First-principles data

At the r2SCAN level, amorphous Ru50Ti50 with one added Ge atom (relaxed from the largest voids, mean over sites) (remark: this method missed its lab check; a learned potential made the glass; single hops understate the barrier to diffusion) shows a single-hop diffusion barrier, easiest hop of 1.02 eV.
At the RPBE on r²SCAN geometries level, an extra Hf atom in amorphous Ti38B25N37 (relaxed from the largest voids, mean over sites) (remark: the same calculation in r2SCAN missed its lab check; a learned potential made the glass; some hops don't start from their lowest state; single hops understate the barrier to diffusion) shows a single-hop diffusion barrier, easiest hop of 1.79 eV and an E_sol(TS) of the lowest-barrier hop, ref. bulk Hf of 0.73 eV.